When the aqueous cleavage of the Si-O bond of Si(OH)3-OPO(OH)2 (a cluster model of phosphosilicate glass) by F⁻ with NH4⁺ (3 further explicit waters, etchant at 1 mol/L, its parts already together, associative path) is calculated with ωB97M-V/SMD//B3LYP-D4 (remark: this method missed its lab check), the Gibbs free energy of the reactant complex relative to the separated reactants at 25 °C is -28.1 kJ mol⁻¹, the free energy of the Si–F bond-forming transition state TS1 relative to the isolated reactants at 25 °C is 4.0 kJ mol⁻¹, the ΔG of the adduct intermediate with respect to the separate reactants at 25 °C is -36.4 kJ mol⁻¹, the Gibbs energy of the Si–O cleavage transition state (TS2) at 25 °C measured from the reactants at infinite separation is -26.2 kJ mol⁻¹ and the free energy of the product complex with respect to the isolated reactants at 25 °C is -44.3 kJ mol⁻¹. When an O atom (bonded to 1 Ga and 3 Zn; to 4 Zn without the defect; 2.78 Å from the defect) at an O vacancy (charge 0; the missing O was bonded to 2 Ga and 2 Zn; nearest metals Ga at 1.2 Å, Ga at 1.6 Å, Zn at 2.4 Å, Zn at 2.4 Å and Zn at 3.4 Å) in amorphous GaZnO_x (Ga/Zn = 1/1) is calculated with HSE06 on r2SCAN geometries (remark: such values missed their lab check; a learned potential made the glass), the ¹⁷O C_Q is -5.01 MHz. We ran r2SCAN on HSE06 geometries on vanadium substituting for La in A-type La2O3 (charge +1, spin 1/2, about Cs symmetry, nucleus: V with 4 O at 1.77 to 1.86 Å, part of the defect and with the most spin) and found that its net spin within the atom's Voronoi cell is 0.931 electrons. When a surface Ti atom (bonded to 6 O; 1.5 Å below the adsorbate-free surface's top heavy atom) beside intact adsorbed trisilylamine on surface-hydroxylated anatase TiO2(001) (4.7 OH_t/nm²) (coverage 0.78 per nm²) is calculated with r2SCAN on r2SCAN+rVV10 geometries (remark: the real surface's full reconstruction is left out), the Ti Bader charge (ground state) is 2.33 e. We ran HSE06 on the F_{i}–Mg_{Ga} center in wurtzite GaN (space group P63mc) (charge -1, spin 1/2, about Cs symmetry, nucleus: Ga with 4 N at 1.95 to 1.96 Å, 2.7 Å from the atom with the most spin) (remark: the isotropic part lacks core polarization) and found that its principal value of A(⁶⁹Ga) closest to zero is -23.3 MHz, its intermediate-magnitude principal value of the ⁶⁹Ga hyperfine tensor is -24.9 MHz and its largest-magnitude principal value of the ⁶⁹Ga hyperfine tensor is -25.9 MHz. We ran r²SCAN on a Zn atom (bonded to 4 O; 3.94 Å from the defect) at an O vacancy (charge +2; the missing O was bonded to 3 In and 1 Zn; nearest metals In at 2.2 Å, In at 2.4 Å, Zn at 2.7 Å, In at 2.7 Å and Zn at 2.9 Å) in amorphous In-Ga-Zn-O (In:Ga:Zn = 3:1:1) (remark: such values missed their lab check; a learned potential made the glass) and found that its C_Q (e²qQ/h) of ⁶⁷Zn is 14.5 MHz and its asymmetry parameter η of the electric field gradient tensor is 0.74. When the Sb_{Te} defect in α-Bi2Te3 (on the 6c site with 3 Bi + 2 Te neighbours at a mean 3.36 Å) is calculated with DD-RSH-CAM (remark: this method missed its lab check), the max. stable charge state q is 0.00 e and the lower end of the stable charge-state range is -1 e. When the reaction Zr(N(CH3)2)3Cp(g) + Si2Cl6(g) + 4 H2(g) → ZrSi2(s) + 3 CH3NCH2(g) + 5/2 C2H4(g) + 6 HCl(g) is calculated with RPBE//rev-vdW-DF2 (remark: this method missed its lab check, putting depositions too far uphill), the ΔE_elec of reaction is 6.72 eV, the Gibbs reaction energy at 200 °C, all gases at 1 bar each is 2.28 eV, the Gibbs reaction energy at 300 °C, all gases at 1 bar each is 1.39 eV and the Gibbs reaction energy at 400 °C, all gases at 1 bar each is 0.52 eV. When an added P atom in a-Ti37Al27C36 (relaxed from the largest voids, mean over sites) is calculated with r²SCAN (remark: this method missed its lab check; a learned potential made the glass; an estimate, as the glass settled further at some sites; single hops understate the barrier to diffusion), the solution energy at the transition state of the lowest-barrier hop (bulk P reference) is 0.59 eV. When the aqueous cleavage of the Ge-Si bond of GeH2(SiH3)-SiH3 (a cluster model of SiGe) by HF (6 further explicit waters, etchant at 1 mol/L, direct path with no adduct) is calculated with ωB97M-V/SMD//B3LYP-D4 (remark: this method missed its lab check; ωB97M-V's barriers for Ge and SiGe are far above those from measured etch rates), the electronic part (gas phase) of the Gibbs activation barrier at 25 °C is 141.8 kJ mol⁻¹, the implicit solvation term in ΔG‡ (25 °C) is -17.2 kJ mol⁻¹, the zero-point vibrational energy (ZPVE) contribution to the Gibbs energy of activation at 25 °C is -4.8 kJ mol⁻¹, the thermal enthalpy part of the Gibbs energy barrier at 25 °C is 3.1 kJ mol⁻¹ and the −TΔS contribution to ΔG‡ at 25 °C is 46.6 kJ mol⁻¹. When an ordered monolayer of the phosphonic acid C11H23O3P (R-PO(OH)2 → RPO3H* + H*, R = undec-10-enyl, H* on a surface anion) on bare m-HfO2(001) surface is calculated with r2SCAN+rVV10 on rev-vdW-DF2 geometries (remark: this kind of calculation missed its lab check; at one density or more, includes a rearrangement of the surface; at one density or more, protons moved, so the layer isn't quite the equation's product), the surface coverage giving the lowest energy per molecule, out of 2.53 and 3.79 is 2.53 molecules/nm². We ran HISS on interstitial O near the SiO2/4H-SiC interfaces on both polar faces (model 3) (4.6 Å into the 4H-SiC from interface 1, the Si face, (0001), of 4H-SiC against SiO2, bonded to 1 C + 1 Si at charge 0, bonded to 3 Si at charge -2) (remark: one site in one model; the same calculation in HSE06 missed its lab check) and found that its 0/-2 trap level above the valence band edge of 4H-SiC is 3.19 eV.